{"compound": "5-atom Cu cluster on Ru(0001), with a full layer of H in fcc hollows", "system": "lowest form found, unreacted with the surface", "method": "r²SCAN+rVV10", "remark": "this method missed its lab check", "energy gain per atom on clustering of isolated adatoms (positive if clustering is favorable) [eV]": 0.47, "E/atom above the bulk metal [eV]": 0.85, "Eb/n relative to isolated gas-phase atoms (positive = bound) [eV]": 3.28}
{"compound": "TiCpCl3 adsorbed on Si-terminated C49-TiSi2(021) (axes a < c < b)", "method": "r²SCAN+rVV10//rev-vdW-DF2", "remark": "the same calculation in rev-vdW-DF2 missed its lab check", "ΔE_ads (negative for stable adsorption) [eV]": -0.74, "formation energy w.r.t. Ti(s) + CH4(g) + HCl(g) + H2(g) [eV]": 0.83}
{"compound": "pair of neutral Sc and Ta atoms in vacuum", "system": "lowest electronic state found, spin-unrestricted", "method": "scalar-relativistic CCSD(T)", "remark": "unlike r2SCAN's", "net number of unpaired spins at a separation of 1.3 Å": 2, "net number of unpaired spins at a separation of 1.4 Å": 2, "net number of unpaired spins at a separation of 1.5 Å": 2, "net number of unpaired spins at a separation of 1.6 Å": 2, "net number of unpaired spins at a separation of 2.2 Å": 6}
{"compound": "amorphous InGaZnO4", "system": "O atom (bonded to 2 In, 1 Ga and 1 Zn; 3.75 Å from the defect) at an O vacancy (charge +2; the missing O was bonded to 3 In and 1 Ga; nearest metals Ga at 2.2 Å, In at 2.2 Å, In at 2.3 Å, In at 2.6 Å and Ga at 3.4 Å)", "method": "LAK on r²SCAN geometries", "remark": "such values missed their lab check; a learned potential made the glass", "¹⁷O C_Q [MHz]": 3.35}
{"compound": "hydroxylated anatase TiO2(001), with 4.7 terminal OH per nm²", "system": "C atom (in C2F3O2; bonded to 2 O and C) of the adsorbed product of the step OH* + CF3COOH → O2CCF3* + H2O, coverage 0.78 per nm²", "method": "r²SCAN+rVV10", "remark": "the real surface's full reconstruction is left out; the product may have lower forms", "shortest C–O bond [Å]": 1.21, "max. C-O bond distance [Å]": 1.29, "internuclear distance of the carbon-carbon bond [Å]": 1.55, "z coordinate relative to the highest non-hydrogen atom of the slab without adsorbate [Å]": 1.2}
{"compound": "wurtzite GaN", "space_group": "P63mc", "system": "interstitial Au, with the pure elements as reservoirs", "method": "rev-vdW-DF2 with HSE06 band edges", "remark": "a lower state may be missing; not checked against measurements", "defect formation enthalpy with the Fermi energy at midgap [eV]": 6.96, "preferred defect charge q with the electron chemical potential at mid-gap [e]": 1}
{"compound": "the reaction Ta(HN(CH3)2)(N(CH3)2)2N* → Ta(N(CH3)2)2N* + HN(CH3)2* on N-terminated ε-TaN(10-11)", "method": "harmonic transition-state theory on optB88-vdW//rev-vdW-DF2", "remark": "the same calculation in rev-vdW-DF2 missed its lab check on barriers", "200 °C forward rate constant, log10(k/s⁻¹)": 6.5, "300 °C forward rate constant, log10(k/s⁻¹)": 8.0, "400 °C forward rate constant, log10(k/s⁻¹)": 9.0, "lg(k_rev/s⁻¹) at 300 °C, site-normalised, unit coverages": -3.4}
{"compound": "gaseous Ru(C5H7O3)3 (C5H7O3 has SMILES COC(=O)C=C(C)[O-])", "system": "from the crystal with space group P-1, 2 formula units per primitive cell, hypothetical packing copied from the Al analogue", "method": "r²SCAN on an unrelaxed geometry taken from a crystal", "energy of the S = 3/2 state relative to the S = 1/2 state [kJ/mol]": 207}
{"compound": "ordered Hf0.5Zr0.5O2", "space_group": "Pc, no. 7", "system": "(F_O–N_O) defect complex, polar orthorhombic phase, Hf and Zr in alternate (001) planes, charge -2, on the O site with 2 Zr at 2.04 to 2.16 Å and 1 Hf at 2.13 Å and the O site with 2 Hf at 2.12 to 2.24 Å and 2 Zr at 2.15 to 2.26 Å", "method": "r2SCAN", "remark": "such values missed their lab check", "initial-state O 1s core-level shift (CLS, binding-energy scale) from pristine bulk for one atom in the shell 4.0 Å from the defect center, higher in value of the shell's 2 site classes [eV]": -0.11, "defect-induced change in the 1s binding energy of one oxygen atom 4.1 Å from the center of the defect (initial-state model, relative to the perfect crystal) [eV]": -0.26, "defect-induced change in the 1s binding energy of one oxygen atom 6.6 Å from the center of the defect (initial-state model, relative to the perfect crystal) [eV]": -0.50}
{"compound": "atomic Al adlayer on Mo(111)", "system": "1.2 nm² cell", "method": "RPBE//rev-vdW-DF2", "remark": "not checked against measurements; lies above a mixture of thinner and denser layers in rev-vdW-DF2", "E_f per adsorbate at 2.5 nm⁻² (average, referenced to bulk Al) [eV]": -1.22}
{"compound": "AlH2⁻ formation through loss of neutral NCO in DEA to gaseous AlH2(NCO)", "method": "PBE0-D3(BJ)//ωB97X-D3(BJ)", "remark": "not checked against measurements", "thermodynamic threshold energy at 0 K [eV]": 4.20}
{"compound": "OH-terminated amorphous Ta2O5 (4.7 OH nm⁻²)", "system": "reaction O-H* + HfCp2Me2 → O-Hf(C5H5)2Me* + CH4 (HfCp2Me2 = bis(cyclopentadienyl)dimethylhafnium), 1.27 nm² cell", "method": "ωB97M-V//r²SCAN+rVV10", "remark": "not checked against measurements; one patch of a glass that a learned potential made; the slab has a lower form", "energy of the adsorbed products relative to the separated reactants [eV]": -3.24, "reaction energy to the fully separated products, referenced to the separated reactants [eV]": -2.99, "by-product desorption energy [eV]": 0.25}
{"compound": "pair of neutral O and Xe atoms in vacuum", "system": "lowest electronic state found, relative to the separate atoms", "method": "scalar-relativistic PBE0", "remark": "not checked against measurements", "pair interaction energy at an interatomic distance of 1.1 Å [eV]": 43.18, "pair interaction energy at an interatomic distance of 1.2 Å [eV]": 25.13, "pair interaction energy at an interatomic distance of 1.3 Å [eV]": 14.25, "pair interaction energy at an interatomic distance of 1.4 Å [eV]": 7.821, "pair interaction energy at an interatomic distance of 1.5 Å [eV]": 4.115, "pair interaction energy at an interatomic distance of 1.6 Å [eV]": 2.068}
{"compound": "pair of neutral Sb and Cs atoms in vacuum", "system": "lowest electronic state found, relative to the separate atoms", "method": "scalar-relativistic Hartree-Fock", "remark": "not checked against measurements", "pair interaction energy at an interatomic distance of 1.4 Å [eV]": 77.49, "pair interaction energy at an interatomic distance of 1.5 Å [eV]": 55.56, "pair interaction energy at an interatomic distance of 1.6 Å [eV]": 39.91, "pair interaction energy at an interatomic distance of 1.8 Å [eV]": 20.72, "pair interaction energy at an interatomic distance of 2 Å [eV]": 11.02, "pair interaction energy at an interatomic distance of 2.2 Å [eV]": 6.161}
{"compound": "Pca2₁ ZrO2 with 12.5% B on cation sites, compensated by vacancies on 3.12% of O sites", "system": "stress-free, one quasi-random Zr28B4O62 cell, single domain, axis 1 the long one and 3 along the polarization as counted from fluorite", "method": "r²SCAN+rVV10", "remark": "not checked against measurements; the polar phase is strongly distorted", "piezoelectric strain coefficient d33 [pm/V]": -1.4, "piezoelectric strain coefficient d31 [pm/V]": -2.1, "piezoelectric strain coefficient d32 [pm/V]": -1.0, "piezoelectric strain coefficient d15 [pm/V]": -2.5, "piezoelectric strain coefficient d24 [pm/V]": 7.4, "effective piezoelectric coefficient d33,f of a clamped film along c [pm/V]": -2.34}
{"compound": "gas-phase reaction WCl5(NEtMe) → WCl5 + NEtMe", "method": "PBE0-D3(BJ)", "W-N bond distance to the departing ligand in the reactant complex [Å]": 1.932, "total Mayer-Wiberg bond order to the leaving ligand": 1.13, "inverse compliance constant of the breaking bond [N/m]": 373, "atoms-in-molecules (AIM) charge on the leaving ligand in the reactant [e]": -0.15, "electronic bond dissociation energy without fragment relaxation [kJ mol⁻¹]": 337}
{"compound": "non-crystalline In-Zn oxide of metal composition In:Zn = 1:3", "system": "In atom (neighbours O at 2.06, 2.10, 2.12, 2.21 and 2.27 Å; nearest metal Zn at 3.09 Å; 4.78 Å from the defect) at an O vacancy (charge +1; the missing O was bonded to 1 In and 3 Zn; nearest metals In at 1.9 Å, Zn at 2.2 Å, Zn at 2.5 Å, Zn at 2.5 Å and In at 3.3 Å)", "method": "HSE06 on r²SCAN geometries", "remark": "not checked against measurements; a learned potential made the glass; it may ionize in a larger cell; this method's Ga and In couplings were 30 to 70% too small in two measured radicals; the isotropic part lacks core polarization; this form is never the stable one in HSE06", "isotropic ¹¹⁵In HFCC [MHz]": 212, "¹¹⁵In hyperfine coupling tensor principal component (smallest in magnitude) [MHz]": 209, "second-strongest principal hyperfine coupling to the indium-115 nucleus [MHz]": 210, "¹¹⁵In hyperfine coupling tensor principal component (largest in magnitude) [MHz]": 216}
{"compound": "baddeleyite (zirconium(IV) oxide)", "system": "(N_O–Va_O) defect complex, charge +1, on the O site with 3 Zr at 2.05 to 2.16 Å and the O site with 4 Zr at 2.15 to 2.27 Å, atom: Zr with 5 O at 2.06 to 2.27 Å and 1 N at 2.08 Å, 2.1 Å from the defect", "method": "r²SCAN ΔSCF", "remark": "such values missed their lab check, which had only other elements", "ΔBE(Zr 3d) vs. defect-free bulk [eV]": -0.30, "initial-state term of ΔEB(Zr 3d) (defective minus perfect crystal) [eV]": -0.19, "screening contribution to the Zr 3d binding-energy shift with respect to the pristine crystal [eV]": -0.11}
{"compound": "AlN(10-10) (clean surface)", "system": "O atom (bonded to H and C, and to Al of the surface) of intact adsorbed iPrOH, coverage 1.08 per nm²", "method": "r²SCAN on r²SCAN+rVV10 geometries", "remark": "at best metastable, as a reacted form is lower", "net Bader charge of the oxygen atom in the ground state [e]": -1.31, "QTAIM charge of O in the presence of the core hole, including the hole's charge [e]": -0.89, "gain in QTAIM electron population of the adsorbate due to the core hole (exaggerates the charge transfer)": 0.17}
{"compound": "vacuum-separated HfO2 (100) slab containing 6 cation planes and constructed from the antipolar orthorhombic structure (space group Pbca)", "system": "indexed on a 10.0 × 5.2 × 5.0 Å cell, with 1 NH3 taken up on each face per 26 Å² cell", "method": "one-shot HSE06 on r²SCAN+rVV10 orbitals and geometries", "remark": "not checked against measurements", "surface energy (mean of both faces, relative to the crystal and free NH3 at 0 K) [J m-2]": 1.08, "E_form from bulk monoclinic P21/c and free molecular NH3 at 0 K [meV per cation]": 353.7, "bulk energy of the parent phase with respect to monoclinic P21/c bulk [meV per cation]": 56.9, "adsorption energy per NH3 relative to the bare film (negative if favorable) [eV]": -1.432}
{"compound": "a-In–Ga–Zn–O with cation ratio In:Ga:Zn = 4:1:1", "system": "In atom (neighbours O at 2.06, 2.07, 2.12 and 2.22 Å; nearest metal Ga at 2.98 Å; 1.81 Å from the defect) with the most spin in its sphere at an O vacancy (charge +1; the missing O was bonded to 4 In; nearest metals In at 1.8 Å, In at 2.1 Å, In at 2.2 Å, In at 2.6 Å and In at 3.6 Å)", "method": "HSE06 on r²SCAN geometries", "remark": "a learned potential made the glass; this form is never the stable one in HSE06", "spin-up minus spin-down s-electron count in the atomic PAW sphere [electrons]": 0.073, "l = 1 projected spin population in the atom's PAW augmentation sphere [electrons]": 0.058, "d-orbital spin population in the atom's PAW sphere [electrons]": 0.011}
{"compound": "beta-Si3N4", "space_group": "P63/m", "system": "interstitial Ir, net spin 2 μB at charge +1 and 1 μB at charge 0", "method": "DD-r²SCAN", "remark": "such barriers missed their lab check, and real ones can be far lower", "Marcus barrier for hole capture in charge state 0 [eV]": 1.05}
{"compound": "pair of neutral V and Cd atoms in vacuum", "system": "lowest electronic state found, relative to the separate atoms", "method": "scalar-relativistic CCSD(T)", "remark": "not checked against measurements", "pair interaction energy at an interatomic distance of 0.7 Å [eV]": 577.9, "pair interaction energy at an interatomic distance of 0.8 Å [eV]": 344.0, "pair interaction energy at an interatomic distance of 0.9 Å [eV]": 215.4, "pair interaction energy at an interatomic distance of 1 Å [eV]": 139.7, "pair interaction energy at an interatomic distance of 1.1 Å [eV]": 92.69, "pair interaction energy at an interatomic distance of 1.2 Å [eV]": 62.64}
{"compound": "InCd3", "space_group": "Pm-3m, no. 221", "system": "r2SCAN structure", "method": "HSE06 + Boltzmann transport with a constant mean free path", "remark": "the same calculation in r2SCAN missed its lab check; the lattice has imaginary phonons at 295 K in one or more functionals", "low-field ordinary Hall constant at 295 K (positive if hole-like) [×10⁻¹⁰ m³/C]": -0.233}
{"compound": "an O vacancy near the interface of Al2O3 on Ge(001)", "system": "0.4 Å into the amorphous Al2O3 from interface 1, the upper (001) face of Ge against Al2O3, total charge 0, reaction: among the atoms of the O vacancy + H2, a step that breaks Ge-H, Ge-H and Al-O and forms Ge-H, Ge-H, Ge-O, O-Al, Al-O and Al-H", "method": "HISS", "remark": "one path at one site in one model; not checked against measurements", "energy of reaction (final minus initial state) [eV]": 0.75}
{"compound": "SiMe3(OH) adsorbed on bare W(110)", "system": "coverage 0.88 per nm², intact", "method": "rev-vdW-DF2", "remark": "the same calculation in r2SCAN+rVV10 missed its lab check", "binding energy to the surface (negative if bound) [eV]": -1.06}
{"compound": "addition of one electron and one H⁺ to [Ni(OH)2(H2O)4]⁺ to give [Ni(OH)(H2O)5]⁺ in aqueous solution", "method": "ωB97M-V/SMD//B3LYP-D4 with no outer waters", "remark": "this method missed its lab check; the method's mean absolute error on like measurements is 0.49 V", "E° vs SHE [V]": 2.42}
{"compound": "aqueous cleavage of the Si-Si bond of SiH-Si across the dimer of a nine-atom cage cut from Si(100) and capped with H (a cluster model of silicon) by water", "system": "3 further explicit waters, in pure water, direct path with no adduct", "method": "ωB97M-V/C-PCM//B3LYP-D4", "remark": "this method missed its lab check", "Gibbs energy change ΔG for forming the prereaction complex from the separated reactants at 25 °C [kJ mol⁻¹]": 30.8, "G(TS1) − G(separated reactants) for Si–O formation, Si–Si cleavage and H transfer at 25 °C [kJ mol⁻¹]": 106.7, "relative Gibbs energy ΔG of the intermediate (bond cleaved, incoming group bound to the central atom, 25 °C, separated reactants as zero) [kJ mol⁻¹]": 101.6, "free energy of the second transition state (2 hydrogen transfers) with respect to the isolated reactants at 25 °C [kJ mol⁻¹]": 104.2, "product-complex free energy at 25 °C, referenced to the free reactants [kJ mol⁻¹]": -32.0}
{"compound": "wurtzite AlN alloyed with Gd at 41.7% of the cation sites", "system": "stress-free, one quasi-random Al28Gd20N48 cell, single domain", "method": "r2SCAN", "remark": "not checked against measurements", "elastic stiffness C11 [GPa]": 211, "elastic stiffness C12 [GPa]": 110, "elastic stiffness C13 [GPa]": 115, "elastic stiffness C33 [GPa]": 209, "elastic stiffness C44 [GPa]": 60}
{"compound": "otherwise H-covered Si(001)-2×1", "system": "reaction SiH4(g) → SiH3* + H* (dissociative adsorption) at the two atoms of one dimer (bare Ge and bare Ge), 2.36 nm² cell", "method": "ωB97M-V//r²SCAN+rVV10 with a CCSD(T) cluster correction", "remark": "r2SCAN+rVV10 missed its lab check on barriers", "activation energy from the adsorbed state [eV]": 0.63, "saddle-point energy relative to the separated reactants [eV]": 0.33, "energy barrier of the reverse step [eV]": 2.23, "max(Ej − Ei) over all states i and later states j of the reaction path [eV]": 0.63}
{"compound": "alpha-quartz SiO2", "space_group": "P3221", "system": "C on Si's site next to Ge on Si's site, charge -1, spin 1/2, about C1 symmetry, nucleus: Ge with 4 O at 1.80 to 2.00 Å, part of the defect and with the most spin", "method": "HSE06", "remark": "this charge is never the stable one; the isotropic part lacks core polarization", "isotropic ⁷³Ge hyperfine constant [MHz]": -884, "uniaxial part (A∥ − A_iso)/2 of the Ge-73 hyperfine tensor [MHz]": -12.1}
{"compound": "H3O⁺-mediated Si–N hydrolysis in the SiN_x cluster model Si(OH)3-NH2 in aqueous acid", "system": "2 further explicit waters, etchant at 1 mol/L, associative path", "method": "DLPNO-CCSD(T)/CBS//B3LYP-D4 plus ωB97M-V/SMD solvation", "remark": "this method missed its lab check; the change with temperature is unreliable; ωB97M-V's Si-N barriers are far below those from measured etch rates", "decadic logarithm of the Eyring–Polanyi rate per bond in s⁻¹ at 80 °C with etchant at 1 mol dm⁻³": 7.4, "decadic logarithm of the Eyring–Polanyi rate per bond in s⁻¹ at 160 °C with etchant at 1 mol dm⁻³": 8.5}